{"formula": "LaYRu", "sg": "P-62m", "xc": "DFT (r2SCAN)", "mean interband ε2 from 800 to 2500 nm": 42}
{"formula": "TiCoNiIn", "sg": "F-43m", "xc": "DFT (r2SCAN)", "states at the Fermi level per eV per atom of its element (Ti 3d)": 0.55, "states at the Fermi level per eV per atom of its element (Co 3d)": 0.099, "states at the Fermi level per eV per atom of its element (Ni 3d)": 0.21, "states at the Fermi level per eV per atom of its element (In 5s)": 0.006, "states at the Fermi level per eV per atom of its element (In 5p)": 0.11}